| compound | symmetry | system | theory | remark | result | experimental value |
|---|---|---|---|---|---|---|
| Cu8Ga | I4/mmm | - | DFT (PBEsol) | - | bulk modulus B0 161 GPa | - |
| Sr2YScPt4Zn2 | C222 | - | DFT-LDA | - | mean atomic volume 20.6 Å^3/atom | - |
| monoclinic RbAuO2 | No. 12 | using the KAuO2 cell parameters | HSE06+BSE | - | median ħω of optical transitions 7.460 eV | - |
| orthorhombic Hf2Br5Cl | No. 38 | - | r2SCAN+D3(BJ) | - | crystal density 5.470 g/cm^3; average nearest-neighbor distance 2.621 angstrom; lattice constant a 6.131 angstrom; b lattice parameter 11.73 angstrom; unit cell dimension c 6.685 angstrom; mean bond length at the Hf site for 8-fold coordination 2.751 angstrom | - |
| alpha-plumbic oxide | - | under +3.6% shear between [001] and [100] | r2SCAN meta-GGA | - | average nearest-neighbor distance 2.137 angstrom; minimum first-shell distance around O 2.126 angstrom; maximum first-shell bond length around oxygen 2.256 angstrom | - |
| Au3AsSe4 | P-43m | - | HSE06 hybrid DFT | - | mean atomic volume 22.6 Å^3/atom | - |
| Pb4CdSnS6 | P-3m1 | - | DFT (PBEsol) | - | minimum optical phonon frequency ω_min at the Γ point (imaginary modes negative) 30.69 cm⁻¹ | - |
| cubic Ba2TlTaO6 | No. 225 | - | DFT-LDA | doubtful: it includes the strain energy of another functional's geometry | E_form -2.81 eV atom⁻¹ | - |
| monoclinic Mg3Cu6AlGa2 | No. 12 | - | DFT-LDA | - | E_form -0.13 eV atom⁻¹ | - |
| tetragonal CdZnSe2 | No. 115 | +1% biaxial strain parallel to (001) | r2SCAN meta-GGA | - | lattice constant a 4.189 angstrom; unit cell dimension c 5.887 angstrom; crystal density 5.396 g/cm^3; average nearest-neighbor distance 2.522 angstrom; minimum first-shell distance around Se 2.481 angstrom; maximum first-shell bond length around selenium 2.645 angstrom | - |
| rhombohedral CdZn4S2Se3 | No. 160 | - | HSE06 hybrid DFT | - | theoretical direct band gap 2.376 eV | - |
| monoclinic CdZn3S3Te | No. 8 | [100] axis strained uniaxially by -1.5% | HSE06 hybrid DFT | - | lattice constant a 14.82 angstrom; b lattice parameter 4.022 angstrom; unit cell dimension c 6.996 angstrom; crystal density 4.746 g/cm^3; average nearest-neighbor distance 2.433 angstrom; minimum first-shell distance around Te 2.578 angstrom | - |
| In6AlAs6Sb | R3m | - | MACE-MPA-0 (machine-learned potential) | - | VRH shear modulus G 20.05 GPa; Young's modulus E in the Hill approximation 53.10 GPa; C11 82.92 GPa; C12 36.54 GPa; C13 30.68 GPa; C33 91.22 GPa | - |
| orthorhombic CaZnVO4 | No. 74 | - | r2SCAN+D3(BJ)-ATM | doubtful: the cell and its end members may not have kept one structure | ΔE_mix vs. Fd-3m Ca2VO4 and Fd-3m Zn2VO4 9.570 meV atom⁻¹ | - |
| AlSb | F-43m | - | DFT (PBEsol) | - | theoretical direct band gap 1.465 eV | smallest direct gap = 2.3 eV (zincblende, 0 K, at zone centre) |
| monoclinic Sc2Ag2AlIn | No. 6 | - | optB88-vdW | doubtful: it includes the strain energy of another functional's geometry | ΔE_mix vs. P-6m2 ScAgIn and P-6m2 ScAgAl 13.17 meV atom⁻¹ | - |